Simulation summary

Ra₂CaNpO₆ (C2/m) was studied in r2SCAN+U, where its magnetic moment equals 0.00 μB/atom.

ScHfCo4 (F-43m) was studied in DFT-r2SCAN, where its magnetic moment equals 0.69 μB/atom.